Calculated properties

vacuum-separated ZrO<sub>2</sub> (010) slab containing 5 cation planes and constructed from the non-centrosymmetric orthorhombic structure (space group Pca2_1), polar axis along c, clean surfaces
functional: one-shot HSE06 on r2SCAN+rVV10 orbitals and geometries
remark: not checked against measurements; it may have no barrier to the lower form; only metastable
surface energy (mean of both faces): 1.82 J m⁻²
relative energy ΔE referenced to monoclinic P21/c bulk: 671.0 meV per cation

unsupported (011) nanosheet comprising 8 cationic layers of m-Hf<sub>0.5</sub>Zr<sub>0.5</sub>O<sub>2</sub> (P21/c), Hf and Zr ordered on alternate planes, bare slab with its in-plane cell relaxed, areas taken before relaxation
functional: LDA on r2SCAN+rVV10 geometries
remark: not checked against measurements
surface energy (mean of both faces): 1.73 J m⁻²
relative energy ΔE referenced to monoclinic P21/c bulk: 508.5 meV per cation
abs. face-to-face vacuum-level offset: 0.01 eV

vacuum-separated HfO<sub>2</sub> (101) slab containing 5 cation planes and constructed from the tetragonal structure (space group P42/nmc), clean (2×1) slab, indexed to a 3.6 Å × 3.6 Å × 5.2 Å cell
functional: LDA on r2SCAN+rVV10 geometries
remark: not checked against measurements
surface energy (mean of both faces): 1.48 J m⁻²
relative energy ΔE referenced to monoclinic P21/c bulk: 526.3 meV per cation
parent bulk phase energy with the monoclinic (P21/c) bulk set to zero: 114.6 meV per cation
abs. face-to-face vacuum-level offset: 0.00 eV